First-principles data

r2SCAN+rVV10 predicts that La4RhPtTe2 [P2/m] has a formation energy per atom of -1.38 eV atom⁻¹.
r2SCAN predicts that tetragonal LaRhSiN [P4/nmm, tetragonal] has a formation energy per atom of -1.41 eV atom⁻¹.
r2SCAN gives tetragonal Ti3TaRu2 [P4/mmm, tetragonal] a formation energy per atom of -0.55 eV atom⁻¹.
r2SCAN gives Ti3MoB4 [Pm] a formation energy per atom of -0.88 eV atom⁻¹.
r2SCAN+rVV10 predicts that monoclinic KGeH [P2_1/m, monoclinic] has a formation energy per atom of -0.25 eV atom⁻¹.
r2SCAN+rVV10 predicts that Ba2RhPt [R3m] has a formation energy per atom of -0.51 eV atom⁻¹.
r2SCAN gives Cu2In2TeS3 [C2] a formation energy per atom of -0.54 eV atom⁻¹.
r2SCAN gives rhombohedral MgCu6Al8 [R-3, rhombohedral] a formation energy per atom of -0.20 eV atom⁻¹.
r2SCAN gives Sr3Ir2Sn2 [Pbcm] a formation energy per atom of -0.61 eV atom⁻¹.
r2SCAN gives hexagonal Ba3Sr4(BO3)3F5 [P6_3mc, hexagonal] a formation energy per atom of -3.43 eV atom⁻¹.
r2SCAN+rVV10 predicts that LiBiBr4 [C2/m] has a formation energy per atom of -1.10 eV atom⁻¹.
r2SCAN predicts that LaCu4In [F-43m] has a formation energy per atom of -0.22 eV atom⁻¹.
r2SCAN predicts that rhombohedral VRh4Zn3 [R-3m, rhombohedral] has a formation energy per atom of -0.52 eV atom⁻¹.
r2SCAN+rVV10 predicts that triclinic C9H10ClN3O [P-1, triclinic] has a formation energy per atom of -0.17 eV atom⁻¹.
r2SCAN gives ZnMn3Cr8S16 [R3m] a formation energy per atom of -1.10 eV atom⁻¹.
r2SCAN+rVV10 predicts that monoclinic UBr3F [C2/m, monoclinic] has a formation energy per atom of -2.18 eV atom⁻¹.
Experiment gives BaSO4 (Pnma) a formation enthalpy of -1465 kJ/mol, or -2.531 eV/atom (298.15 K). r2SCAN gives BaSO4 [Cmcm] a formation energy per atom of -2.41 eV atom⁻¹.
r2SCAN gives rhombohedral Na3Y3IrO8 [R-3m, rhombohedral] a formation energy per atom of -2.57 eV atom⁻¹.
r2SCAN predicts that tetragonal V3Cr2Ga [P4/mmm, tetragonal] has a formation energy per atom of -0.10 eV atom⁻¹.
r2SCAN+rVV10 gives orthorhombic SmGaSb2 [C222_1, orthorhombic] a formation energy per atom of -0.77 eV atom⁻¹.
r2SCAN+rVV10 predicts that trigonal CsKB2Br8 [P-3, trigonal] has a formation energy per atom of -1.08 eV atom⁻¹.
r2SCAN+rVV10 gives monoclinic AgSn2SbTe4 [P2/m, monoclinic] a formation energy per atom of -0.17 eV atom⁻¹.
r2SCAN gives trigonal Ba3ScRu2O9 [P-3m1, trigonal] a formation energy per atom of -2.52 eV atom⁻¹.
r2SCAN predicts that cubic ZrCo4Zn [F-43m, cubic] has a formation energy per atom of -0.17 eV atom⁻¹.